DFT results

compound, space group, system, functional, remark, result
amorphous InGaZnO_x (In/Ga/Zn molar ratio 1/3/2), -, "O atom (bonded to 2 In and 1 Ga; 2.77 Å from the defect) at an O vacancy holding one H (charge +1; as H on metal; the missing O was bonded to 2 In, 1 Ga and 1 Zn; nearest metals Ga at 1.7 Å, In at 2.1 Å, In at 2.6 Å, Zn at 2.6 Å and Ga at 3.7 Å)", LAK on r²SCAN geometries, such values missed their lab check; a learned potential made the glass, ¹⁷O quadrupole coupling C_Q (eQV_zz/h) 3.32 MHz
monoclinic HfO2, "P2_1/c, no. 14", "(Si(Hf) + Sr(Hf)) complex, charge -2, C1 symmetry, local vibrational mode: the 3rd highest of 3", PBEsol at r²SCAN's lattice, "its lab check passed, but had no case like this; may lie within the host's longitudinal optical band", wave number within the harmonic approximation 813 cm-1
bare RuAl(110) surface, -, "C atom (bonded to H, 2 C and Ru; one of 8 alike) of intact adsorbed RuCp2, coverage 1.00 per nm²", r²SCAN on r²SCAN+rVV10 geometries, "at best metastable, as a reacted form is lower; the hole is probably overscreened in this small cell; a charge-transfer final state, so the main line may lie higher", "Bader charge on core-ionised C, counting the hole's positive charge -1.24 e; Bader electrons gained by the adsorbate upon core-hole creation (overestimates the charge transfer) 0.59"
Al(CH3)Br2 adsorbed on Al/Sc-terminated Al3Sc(111), -, -, detailed balance with unit sticking on optB88-vdW//rev-vdW-DF2, "the same calculation in rev-vdW-DF2 missed its lab check on binding energies; some starts fell apart, so it may be short-lived", log10 of the desorption rate constant in s⁻¹ at 200 °C -3.1; log10 of the desorption rate constant in s⁻¹ at 300 °C 0.3; log10 of the desorption rate constant in s⁻¹ at 400 °C 2.7
the gas-phase dissociation C3H8 → nPr + H, -, parent molecule: propane, PBE0-D3(BJ)//ωB97X-D3(BJ), not checked against measurements, bond dissociation energy at 0 K 4.14 eV
clean Si(001)-(2×1) with a single subsurface As dopant atom just under the site, -, "reaction PH3(g) → PH2* + H* (dissociative adsorption) at the two atoms of one dimer (bare Si and bare Si), 2.36 nm² cell", r²SCAN+rVV10, -, "ZPE contribution to the surface reaction barrier Ea, referenced to the adsorbed reactant -0.10 eV; zero-point vibrational energy (ZPVE) correction to the TS energy, relative to the separated reactants 0.00 eV; zero-point vibrational contribution to ΔE_ads in the pre-reaction state 0.10 eV; ΔE_ZPE of the product state, referenced to the separated reactants 0.06 eV"
gaseous SbH2(SMe), -, name: dihydrido(methanethiolato)antimony, ωB97X-D3(BJ), -, Sb Hirshfeld charge 0.22 e; Hirshfeld charge per terminal H on the central Sb atom -0.06 e; Hirshfeld charge on the methanethiolato ligand -0.11 e
amorphous SiO2 with 4.1 OH per 100 Å² of surface, -, "reaction O-H* + HfCl4 → O-HfCl3* + HCl at a full inhibitor layer of 1,2,4-triazole (bound by triazole + OH* → C2H2N3* + H2O; 3.4 per nm²), less one molecule per cell,, 1.45 nm² cell", r²SCAN+rVV10, not checked against measurements; one patch of a glass that a learned potential made; the slab has a lower form, "transition-state level, with the zero of energy at the separated reactants -0.96 eV; activation barrier from the adsorbed state 0.72 eV; change in transition-state energy due to the inhibitor (inhibited − uninhibited, most favorable site on each) -0.23 eV; energy change of reaction from isolated reactants to adsorbed products -1.52 eV; E(separated products) − E(separated reactants) -1.07 eV"
aqueous-phase scission of the Si-O linkage by OH⁻ in the Si(CH3)2F-OSiH3 cluster representing an organosilicate low-κ dielectric, -, "3 further explicit waters, etchant at 1 mol/L, associative path", B3LYP-D4/C-PCM, this method missed its lab check, ΔG at 25 °C from the lower to the upper of the two points defining the ωB97M-V barrier 57.4 kJ/mol
wurtzite AlN with Ca on 8.33% of the cation sites and Ti on 8.33% of the cation sites, -, "(0001) film at +3% biaxial strain, one quasi-random Al40Ca4Ti4N48 cell, single domain", r²SCAN, not checked against measurements, "33 component of the piezoelectric stress tensor e 2.40 C/m²; 31 component of the piezoelectric stress tensor e -0.37 C/m²; 15 component of the piezoelectric stress tensor e -0.10 C/m²; clamped-film piezoelectric coefficient e31,f -1.55 C/m²"
rutile-structured TiO2 with 1 aluminum substituted for titanium and 1 interstitially incorporated hydrogen per 8 formula units, -, "lowest arrangement found, (110) film at 0% biaxial strain, space group P1", r²SCAN+rVV10, not checked against measurements, Ti effective coordination number 5.7; largest titanium shift from the ideal position 0.23 Å; largest oxygen shift from the ideal position 0.22 Å; ⟨H–X⟩ bond length 0.980 Å; length of the shortest bond to any hydrogen atom 0.980 Å; H effective coordination number 1
an isolated pair of neutral Na and Mn atoms, -, "lowest electronic state found, spin-unrestricted", scalar-relativistic r²SCAN, "spin-contaminated, so the true ground state's may differ", number of spin-up minus spin-down electrons with the atoms 2.4 Å apart 4
amorphous In-Ga oxide (In:Ga = 2:1), -, "O atom (bonded to 3 In and 1 Ga; 3.22 Å from the defect) at an O vacancy (charge +2; the missing O was bonded to 1 In and 2 Ga; nearest metals Ga at 2.1 Å, In at 2.4 Å, Ga at 2.6 Å, In at 3.3 Å and In at 3.3 Å)", HSE06 on r²SCAN geometries, such values missed their lab check; a learned potential made the glass, ¹⁷O quadrupole coupling C_Q (eQV_zz/h) -2.14 MHz
amorphous InGaZnO_x (In/Ga/Zn molar ratio 5/1/3), -, "O atom (bonded to 1 In, 1 Ga and 2 Zn at 1.99 to 2.10 Å), defect-free, quenched sample 3", r²SCAN, "such values missed their lab check; a learned potential made the glass; the sign means little, as η is near 1", ¹⁷O quadrupole coupling C_Q (eQV_zz/h) 2.19 MHz; electric-field-gradient (EFG) asymmetry η 0.95
the gas-phase reaction BCl3 + H2O → BCl2(OH) + HCl, -, -, CCSD(T)//PBE0-D3(BJ), -, enthalpy of reaction at 298 K -56.9 kJ/mol
ZnO, -, Cr(Zn), DD-RSH-CAM, -, "nearest-neighbour distance dNN of Cr (neighbour: O), charge +3 1.77 Å; Cr off-site displacement, q = +3 0.01 Å; nearest-neighbour distance dNN of Cr (neighbour: O), charge +2 1.77 Å; Cr off-site displacement, q = +2 0.00 Å; nearest-neighbour distance dNN of Cr (neighbour: O), charge +1 1.87 Å; Cr off-site displacement, q = +1 0.07 Å"
Ag, -, "vacancy-mediated Si diffusion on the Ag sublattice, path: the lowest for long-range travel", r²SCAN, a rival form or path lies close; the same calculation in PBEsol missed its lab check, "lowest principal value of the migration dipole tensor, P_saddle − ⟨P_ground⟩ with the ground state averaged over its orientations (positive when it dilates the lattice) 0.1 eV; ΔP2 (ΔP1 ≤ ΔP2 ≤ ΔP3), principal values of the saddle-point elastic dipole minus the orientation-averaged ground-state dipole, positive = expansive 1.9 eV; highest principal value of the activation elastic dipole tensor (saddle point minus orientation-averaged ground state, positive for expansion) 3.7 eV"
Si4O5N2 in non-crystalline form, -, "one Xe atom, at one cell's bottleneck, in a ring of 9 Si, 2 N and 7 O atoms, centred 1.84 Å from the nearest atom of the undisturbed glass, closest contact Xe to O 2.61 Å", r²SCAN+rVV10, a learned potential made the glass, hop distance over the barrier 6.4 Å; largest net host-atom displacement for the hop across the barrier 0.5 Å; saddle-point energy of that single hop relative to its higher-energy endpoint (lower-precision settings) 1.46 eV; single-jump Ea from the more stable side (coarser settings) 3.33 eV
"initially bare α-Al2O3(0001), after replacing 0.7 O per nm² by 2 F each", -, "reaction O(surface) + 2 HF(g) → 2 F(surface) + H2O(g), 1.37 nm² cell", HSE06//r²SCAN+rVV10, not checked against measurements, "coverage-averaged reaction energy, 0 → this coverage -2.43 eV"
WSi2, I4/mmm, Ta on Si's site, optB86b-vdW on r²SCAN geometries, not checked against measurements; may not be converged with the cell's size, "defect formation energy of dissolved Ta, chemical potentials fixed by bulk Ta and bulk Si 2.47 eV"
oxidative attack of H2O2 on the Si–Si bond of the SiGe model cluster SiH2(OH)-Si(SiH3)2GeH3 in aqueous solution, -, "3 further explicit waters, etchant at 1 mol/L, multistep oxidation", ωB97M-V/SMD//B3LYP-D4, this method missed its lab check, "Eel(reactant complex) − Eel(separated reactants) -41.0 kJ/mol; electronic energy of the first transition state (Si–O bond formation with hydrogen transfer) with respect to the isolated reactants 9.5 kJ/mol; electronic energy of the first intermediate (adduct) relative to the separated reactants 8.8 kJ/mol; electronic energy change from the isolated reactants to transition state 2 (hydrogen transfer) 17.1 kJ/mol; E_elec rel. to isolated reactants (2nd intermediate, adduct) -19.8 kJ/mol; electronic energy of the third transition state relative to the separated reactants (Si-O forms, Si-Si breaks, O-O breaks and H transfer) 25.9 kJ/mol"
two-atom system of uncharged Al and Cl in free space, -, "lowest electronic state found, spin-unrestricted", scalar-relativistic r²SCAN, -, number of spin-up minus spin-down electrons with the atoms 1.5 Å apart 0.00; number of spin-up minus spin-down electrons with the atoms 1.6 Å apart 0.00; number of spin-up minus spin-down electrons with the atoms 1.8 Å apart 0.00
bare Mo(110) surface, -, "F atom (bonded to W, and to Mo of the surface; one of 3 alike) of intact adsorbed WF6, coverage 0.89 per nm²", r²SCAN ΔSCF on r²SCAN+rVV10 geometries, "not checked against measurements; partly dissociated, with a bond stretched by over 18%; at best metastable, as a reacted form is lower", "ΔEB(F 1s) relative to W-bonded F in WF6 gas with the surface's pre-adsorption work function added -4.03 eV; F 1s BE shift, initial-state part (adsorbate-free surface WF added, reference: F bonded to W in gas-phase WF6) -1.14 eV; final-state relaxation contribution to the F 1s chemical shift from fluorine bonded to tungsten in the free WF6 molecule, vacuum-referenced by adding the adsorbate-free surface's work function -2.89 eV"
GaN, -, "Ba(Ga), charge -1", r²SCAN + T-matrix, not checked against measurements; the defect's scattering is probably a little low; a weak resonance can come from the cell's size, phonon frequency at the scattering resonance 2.3 THz